Compound & System & Functional & Remark & Minimum bond distance r$_{min}$(Al–O) [Å] & Al-O bond length (max) [Å] & r(Al_surf–O_ads) [Å] \\
\hline
non-crystalline Al$_2$O$_3$ carrying 7.2 OH per nm² of surface & surface Al atom (bonded to 5 O, and to O of the adsorbate; 2.0 Å below the adsorbate-free surface's top heavy atom) beside intact adsorbed MeCHO, coverage 0.90 per nm² & r²SCAN+rVV10 & one small patch, and a learned potential made the glass; the surface is metastable, as it has a lower form; at best metastable, as a reacted form is lower & 1.83 & 2.08 & 2.00 \\